Simulation summary

HISS gives rhenium substituting for zirconium (Re<sub>Zr</sub>) in monoclinic zirconia (net spin 0 μB at charge -3 and 1 μB at charge -4, in a metastable form at charge -3) (remark: one charge is never the lowest (negative U); a lower electronic state was found; the host also self-traps holes; such values missed their lab check) a vertical PL energy, valence band hole captured by the defect at q = -4 of 3.81 eV and a vertical excitation energy from the VBM to the defect level, initial charge state -3 of 5.89 eV.
HSE06 predicts that a carbon interstitial (C<sub>i</sub>) in β-silicon nitride (net spin 1 μB at charge +3 and 0 μB at charge +2, in a metastable form at charge +2) (remark: such energies were too low in their lab check) has a vertical emission energy for recombination of a conduction band electron with the defect in charge state +3 of 3.60 eV and a vertical excitation energy from the VBM to the defect level, initial charge state +3 of 2.16 eV.
r2SCAN gives interstitial Cd in diamond cubic Si (Fd-3m) (net spin 1 μB at charge +1 and 0 μB at charge 0, in a metastable form at charge +1) (remark: one charge is never the lowest (negative U); one charge would lose its carrier to a band; such energies were too low in their lab check) a vertical emission energy for recombination of a conduction band electron with the defect in charge state +1 of 0.37 eV and a vertical excitation energy from the VBM to the defect level, initial charge state +1 of 0.40 eV.
HSE06 predicts that the complex formed by fluorine substituting for carbon and a silicon monovacancy (F<sub>C</sub>–V<sub>Si</sub>) in 4H-silicon carbide (on the hexagonal site of C and the quasi-cubic site of Si, net spin 1 μB at charge 0 and 0 μB at charge -1) (remark: such energies were too low in their lab check) has a vertical emission energy for recombination of a conduction band electron with the defect in charge state 0 of 0.71 eV, a vertical absorption energy for exciting an electron from the defect at charge -1 to the conduction band of 1.46 eV, a vertical PL energy, valence band hole captured by the defect at q = -1 of 1.69 eV and a vertical excitation energy from the VBM to the defect level, initial charge state 0 of 2.43 eV.
DD-r2SCAN gives interstitial H next to interstitial H in monoclinic HfO2 (P21/c) (net spin 1 μB at charge +1 and 0 μB at charge 0, in a metastable form at charge +1) (remark: one charge is never the lowest (negative U); such values missed their lab check) a vertical emission energy for recombination of a conduction band electron with the defect in charge state +1 of 0.07 eV.
DD-r2SCAN predicts that silver substituting for gallium (Ag<sub>Ga</sub>) in beta-gallium oxide (on the Ga site with 6 O neighbours at a mean 2.00 Å, net spin 2 μB at charge 0 and 1 μB at charge -1) (remark: such values missed their lab check) has a vertical emission energy for recombination of a conduction band electron with the defect in charge state 0 of 1.57 eV and a vertical absorption energy for exciting an electron from the defect at charge -1 to the conduction band of 3.68 eV.
HSE06 gives antimony substituting for aluminum (Sb<sub>Al</sub>) in α-alumina (net spin 1 μB at charge +1 and 0 μB at charge 0) (remark: one charge is never the lowest (negative U); such energies were too low in their lab check) a vertical emission energy for recombination of a conduction band electron with the defect in charge state +1 of 2.49 eV, a vertical absorption energy for exciting an electron from the defect at charge 0 to the conduction band of 5.49 eV, a vertical PL energy, valence band hole captured by the defect at q = 0 of 2.62 eV and a vertical excitation energy from the VBM to the defect level, initial charge state +1 of 5.62 eV.
HSE06 gives a hydrogen interstitial (H<sub>i</sub>) in zinc-blende Si<sub>0.5</sub>Ge<sub>0.5</sub> (F-43m) (an ordered alloy, net spin 0 μB at charge +1 and 1 μB at charge 0, in a metastable form at charge 0) (remark: one charge is never the lowest (negative U); such energies were too low in their lab check) a vertical emission energy for recombination of a conduction band electron with the defect in charge state +1 of 0.19 eV, a vertical absorption energy for exciting an electron from the defect at charge 0 to the conduction band of 0.33 eV, a vertical PL energy, valence band hole captured by the defect at q = 0 of 0.77 eV and a vertical excitation energy from the VBM to the defect level, initial charge state +1 of 0.90 eV.